Calculated properties

Formula & Symmetry & Case & Functional & Length of the H–Zr bond at the defect center in a supercell of 96 lattice sites with single-k-point sampling [Å] \\
\hline
HfZrO₄ & Pc & (Al_Hf + Hᵢ) complex, polar orthorhombic polymorph, Hf/Zr ordered in alternate (001) layers, net charge -2, local symmetry C1 & RPBE at r2SCAN's lattice & 1.968 \\